Within MACE-MPA-0 (machine-learned potential), a neutral Bi vacancy (site 2 of 2) in kochkarite (PbBi4Te7) (P-3m1) (36-atom cell, from the pure elements) (remark: doubtful: it includes the strain energy of another functional's geometry) is found to have a formation energy of 1.27 eV.
A neutral C monovacancy (V_C) in CHfW (P3m1) (27-atom cell, from the pure elements) was studied in r²SCAN, where its formation energy equals 2.95 eV.
Within GGA-PBEsol, a neutral Sb monovacancy (V_Sb) (next to 3 Al and 1 Ga) in AlGa₂PSb₂ (P3m1) (24-atom cell, from the pure elements) (remark: doubtful: it includes the strain energy of another functional's geometry) is found to have a formation energy of 3.11 eV.
A neutral Ga antisite on the Te site (Ga_Te) (next to 4 Ga and 2 In) in ordered In₀.₅Ga₀.₅Te (P4/mmm) (32-atom cell, from the pure elements) was studied in GGA-PBE, where its formation energy equals 0.88 eV.
Within GGA-PBE, a neutral O vacancy (site 3 of 4) in NbTi3O8 (P2/m) (24-atom cell, from the pure elements) is found to have a formation energy of 5.48 eV.
Within GGA-PBEsol, a neutral O monovacancy (V_O) (4-fold site) in ordered SrHf₀.₅Ti₀.₅O₃ (I4/m) (30-atom cell, from the pure elements) is found to have a formation energy of 6.39 eV.
Within GGA-PBEsol, a neutral native Ni interstitial (Niᵢ) in B₆Mg₃Ni₂₀ (Fm3̄m) (29-atom cell, from the pure elements) is found to have a formation energy of 2.20 eV.
Within DFT-LDA, the neutral Li interstitial (Liᵢ) in ordered W₀.₇₅Mo₀.₂₅S₂ (Pmm2) (24-atom cell, from the pure elements) (remark: doubtful: it includes the strain energy of another functional's geometry) is found to have a formation energy of -0.45 eV.
Within r²SCAN, a neutral S vacancy (next to 3 Mo) in WMoS4 (P-6m2) (under +2.25% of biaxial strain in the (0001) plane, 24-atom cell, from the pure elements) (remark: doubtful: it includes the strain energy of another functional's geometry) is found to have a formation energy of 3.22 eV.
The neutral Li interstitial (Liᵢ) in ordered Cs₀.₅K₀.₅Ag₂Cl₂I₀.₅Br₀.₅ (Pm) (24-atom cell, from the pure elements) was studied in GGA-PBEsol, where its formation energy equals -0.98 eV.
A neutral C monovacancy (V_C) (next to 5 Ti and 1 W) in C₄Ti₇W (R3m) (24-atom cell, from the pure elements) was studied in optB88-vdW (remark: doubtful: it includes the strain energy of another functional's geometry), where its formation energy equals 2.86 eV.
Within r2SCAN+D4, a neutral Al antisite on the As site (Al_As) (site 2 of 2) in ordered AlSb₀.₂₅As₀.₇₅ (P4̄2m) (under +1.5% of biaxial strain in the (001) plane, 64-atom cell, from the pure elements) (remark: doubtful: it includes the strain energy of another functional's geometry) is found to have a formation energy of 3.51 eV.
Within GGA-PBEsol, a neutral native Si interstitial (Siᵢ) in HfO₈SiZn₄ (I4̄) (28-atom cell, from the pure elements) is found to have a formation energy of 2.21 eV.
Within r²SCAN, a neutral S-on-Hg antisite (site 1 of 2) in Cd3Hg2S5 (R3m) (30-atom cell, from the pure elements) is found to have a formation energy of 2.31 eV.
Within GGA-PBE, a neutral Br monovacancy (V_Br) (6-fold site) in caesium lead bromide (I4/mcm) (30-atom cell, from the pure elements) (remark: doubtful: it includes the strain energy of another functional's geometry) is found to have a formation energy of 3.34 eV.
A neutral O interstitial in ZrTa4C5 (I4/m) (30-atom cell, from the pure elements) was studied in GGA-PBE (remark: doubtful: it includes the strain energy of another functional's geometry), where its formation energy equals 2.08 eV.
Within PBEsol+D3, a neutral Bi vacancy in NaLaBiI (P4/mmm) (32-atom cell, from the pure elements) (remark: doubtful: it includes the strain energy of another functional's geometry) is found to have a formation energy of 3.56 eV.
A neutral Sn vacancy (7-fold site) in Ni3PSn2Cl (R3m) (28-atom cell, from the pure elements) was studied in GGA-PBEsol (remark: doubtful: it includes the strain energy of another functional's geometry), where its formation energy equals 2.09 eV.
Within optB88-vdW, a neutral W vacancy in WMoTe4 (Pmma) (24-atom cell, from the pure elements) (remark: doubtful) is found to have a formation energy of 2.40 eV.
A neutral As antisite on the Al site (As_Al) (next to 1 As and 3 P) in ordered AlP₀.₅As₀.₅ (P3m1) (32-atom cell, from the pure elements) was studied in r²SCAN (remark: doubtful: it includes the strain energy of another functional's geometry), where its formation energy equals 2.71 eV.
Within PBE+D3(BJ), a neutral Li interstitial in In2Ga2AlP5 (Cm) (30-atom cell, from the pure elements) (remark: doubtful: it includes the strain energy of another functional's geometry) is found to have a formation energy of 0.21 eV.
A neutral Al monovacancy (V_Al) (site 4 of 4) in ordered In₀.₂Al₀.₈Sb (P1) (30-atom cell, from the pure elements) was studied in SevenNet-l3i5 (machine-learned potential), where its formation energy equals 1.42 eV.
Within MACE-MPA-0 (machine-learned potential), a neutral Sn antisite on the Si site (Sn_Si) in ordered Sn₀.₅Ge₀.₂₅Si₀.₂₅ (R3m) (28-atom cell, from the pure elements) is found to have a formation energy of 0.01 eV.
A neutral Zn monovacancy (V_Zn) (site 2 of 5) in ordered ZnS₀.₆Se₀.₂Te₀.₂ (Imm2) (30-atom cell, from the pure elements) was studied in r²SCAN, where its formation energy equals 2.31 eV.